Computed values

LiB13C2 (space group Imma), Vac(C) defect by DD-RSH-CAM -> transition level above valence band (+2/+1) 0.20 eV, transition level below conduction band (+2/+1) 3.42 eV, transition level above valence band (+1/0) 0.54 eV, transition level below conduction band (+1/0) 3.09 eV, transition level above valence band (0/-1) 1.42 eV, transition level below conduction band (0/-1) 2.21 eV
La6P2Se3S (space group C2/m), neutral La vacancy, site 4i at 0.5 0 0.26, La-rich by r2SCAN+rVV10 -> formation energy 3.1 eV
Sr2NbN3 (space group C2/c), S(N) defect, 8f site at (0.17, 0.34, 0.37) by HSE06 -> transition level above valence band (+1/0) 2.39 eV, transition level below conduction band (+1/0) 0.97 eV, transition level above valence band (0/-1) 2.82 eV, transition level below conduction band (0/-1) 0.54 eV
Ag4CuF5 (space group I4/m), (110) surface, ending in half a plane of F over CuF by r²SCAN -> work function 6.9 eV
Ca2Pt2Al (space group C2/c), Ca interstitial migration, path: the easiest that leads in all three directions by r2SCAN on a learned potential's paths -> migration barrier in all three directions 0.20 eV
CuIn2PS2 (space group I-4m2), Mg(Cu) defect, in the growth limit that most favours this defect by r2SCAN with HSE06 band edges -> formation energy with Fermi level at valence band top (charge +1) -0.60 eV, formation energy with Fermi level at valence band top (charge 0) 0.36 eV
hafnon (HfSiO4), nearest-neighbor P(Si)–Vac(Si) pair by PBE0 (remark: P_Si–v_Si(+1) can rearrange into a lower defect; P_Si–v_Si can rearrange into a lower defect) -> transition level above valence band (+1/0) 2.43 eV
Hf2NiRuSb2 (space group I-42d), (101) surface, ending in half a plane of HfSb over Ru, HfSb and Ni by r²SCAN -> outer atoms move out from slab middle (Hf) -0.25 Å, outer atoms move out from slab middle (Sb) 0.07 Å